ordered Mg<sub>0.25</sub>Cd<sub>0.75</sub>Te in No. 215 by r2SCAN+rVV10 → electron effective mass for density of states calculations 0.13 m₀, N<sub>C</sub> (300 K) 1.1e+18 per cm³, energy of the next conduction band above the lowest one 1.18 eV, hole effective mass m<sub>p</sub>* 0.67 m₀, m*<sub>DOS</sub>,h 2.1 m₀, effective DOS N<sub>v</sub> (T = 300 K) 7.4e+19 per cm³
Sr<sub>2</sub>Pd<sub>5</sub>Ga<sub>4</sub> intermetallic in No. 69 by r2SCAN → C<sub>11</sub> 157 GPa, C<sub>12</sub> 57.0 GPa, C<sub>13</sub> 80.1 GPa, C<sub>22</sub> 97.3 GPa, C<sub>23</sub> 71.1 GPa, C<sub>33</sub> 153 GPa
CsC<sub>4</sub>O<sub>2</sub>N<sub>2</sub>H<sub>3</sub>S in No. 12 by r2SCAN → bulk modulus K 15 GPa
cesium uranium niobium oxide CsUNbO<sub>6</sub> in No. 14 by r2SCAN → average QTAIM atomic volume of Cs 37.9 Å^3, average QTAIM atomic volume of U 14.3 Å^3, average QTAIM atomic volume of Nb 10.7 Å^3, average QTAIM atomic volume of O 17.3 Å^3